Simulation summary

We ran ωB97X-D3(BJ) on gaseous AsH(NEtMe)2 (name: bis(ethylmethylamino)arsine) and found that its Hirshfeld charge on the As atom is 0.25 e, its Hirshfeld charge on the lone H on the central As is -0.03 e and its Hirshfeld charge on each ethylmethylamido ligand is -0.11 e.

When gaseous AsH(NEt2)2⁺ (doublet, cation of: bis(diethylamino)arsine) is calculated with ωB97X-D3(BJ), the Hirshfeld charge on the As atom is 0.38 e, the Hirshfeld charge on the lone H on the central As is 0.01 e, the least positive Hirshfeld charge on one diethylamido ligand is 0.12 e, the most positive Hirshfeld charge on one diethylamido ligand is 0.48 e, the Hirshfeld spin population on the As atom is 0.09 and the Hirshfeld spin population on the lone H on the central As is 0.03.

We ran ωB97X-D3(BJ) on gaseous AsCl2(hmds)⁺ (doublet, cation of: (bis(trimethylsilyl)amino)dichloroarsine) and found that its Hirshfeld charge on the As atom is 0.46 e, its Hirshfeld charge on each Cl atom is -0.02 e, its Hirshfeld charge on the bis(trimethylsilyl)amido ligand is 0.57 e, its Hirshfeld spin population on the As atom is 0.05, its lowest Hirshfeld spin population on one Cl atom is 0.00 and its highest Hirshfeld spin population on one Cl atom is 0.08.